HSE run on monoclinic Ag3MgF6 [P21/c] (remark: the magnetic order is undecided) finished: highest magnetic moment on any atom = 0.63 Bohr magnetons, saturation magnetisation μ_0M_s = 0.08 T, energetic preference for ferromagnetism over the lowest-lying alternative ordering = -1 meV per magnetic atom
r²SCAN+rVV10 run on triclinic AuVP2Se6 [P1] (remark: the magnetic order is undecided) finished: highest magnetic moment on any atom = 1.88 Bohr magnetons, saturation magnetisation μ_0M_s = 0.10 T, energetic preference for ferromagnetism over the lowest-lying alternative ordering = 1 meV per magnetic atom